DFT results

crystal  space group  case  method  remark  theoretical band gap Eg [eV]  measured
Au₅Cd  P6̄2m  with the lattice vectors of Au₅Zn  HSE06  -  0.00  -
NiCO3  R-3c  +2% uniaxial strain along [1-100]  SCAN  not the ground state  2.62  -
Ti₂CuAl₃  P6₃/mmc  -  PBEsol  -  0.00  -
Cd3CaO4  Cmmm  -0.5% biaxial strain in the (001) plane  TASK  -  1.46  -
C₃H₃IO₂  Cmce  pressurized to 1.5 GPa  rVV10  -  2.20  -
Pt2SSeTe2  R3m  -  r2SCAN+rVV10  -  0.00  -
AuPb  P2₁/m  -  HSE06  -  0.00  -
Cr₂TaMoC₄  Pmm2  ε_[010] = +0.75%, uniaxial  LDA  -  0.00  -
Ir6NiRu  Cmmm  +2.4% biaxial strain in the (001) plane, other dimensions held  r2SCAN  -  0.00  -
fct CoPt  -  -  LDA  -  0.00  CoPt (phase not stated): band gap 0 eV (metallic, no gap)
SnPb5S6  P2/m  -  M05-2X  -  2.26  -
TiCo₂Zn₃  Cmmm  -  BEEF-vdW  -  0.00  -